Calculated properties

| formula | case | functional | remark | result |
|---|---|---|---|---|
| beta-N4Si3 | hafnium–hafnium defect pair (HfSi–HfSi), in its lowest form at each charge | r2SCAN | the supercell may bias an open shell's anisotropy; not checked against measurements | ∂E^f/∂ε_biax, (001) plane, tensile ε > 0, q = -1, E_F = VBM -465 meV/%; rate of change of the formation energy with uniaxial-stress tensile strain along [100], q = -1, Fermi energy at the valence band edge, lowest value over orientations -173 meV/%; formation energy change per unit tensile strain under [100] uniaxial stress, highest value over orientations, q = -1, E_F at the valence band maximum -58 meV/% |
| second intermediate species formed when an aqueous HF2⁻ ion breaks the indium–oxygen bond of the In2O3 model compound In(OH)F(H2O)-OIn(OH)2(H2O) | 3 further explicit waters, etchant at 1 mol/L, a path on which the metal first binds the new group; at this point: with the bond whole and a new group other than water on the metal | B3LYP-D4/C-PCM | - | In–O distance to the leaving group 2.162 angstrom |
| a-In-Ga-O (cation ratio In:Ga = 3:1) | O atom (bonded to 4 In at 2.13 to 2.30 Å), defect-free, quenched sample 5 | r2SCAN | such values missed their lab check; a learned potential made the glass | ¹⁷O quadrupolar coupling constant C_Q -2.29 MHz; EFG tensor asymmetry 0.39 |
| amorphous GeSe2 network | reaction Ge-Se + HCl → Ge-Cl + H-Se of one molecule with one Ge-Se bond, at one 2.44 Å bond picked for a low transition state, with the attacked Ge bonded to 2 Se, and the leaving Se to 2 Ge at an angle of 94° to the bond, with the molecule beside it, before it reacts | r2SCAN+rVV10 | a learned potential made the glass | Bader atomic charge Q of the attacked germanium centre 0.71 e; q_Bader(leaving Se) -0.55 e; QTAIM charge of the molecule's Cl atom -0.43 e; Bader charge on the transferred H atom 0.32 e |